First-principles data

HSE06 (relaxed in HSE06) + transition-state theory with r2SCAN prefactors gives H at an interstitial site in amorphous InGaZnO$_{4}$ formed by cooling at 270 K/ps (model 6 (168 atoms/cell)) (remark: a learned potential made the glass; the activation energy is too high, to judge by measurements) a log10 of the defect's diffusivity in cm²/s (at 300 °C, Fermi level at the conduction band minimum, with trapping at charge -1) of -13.4.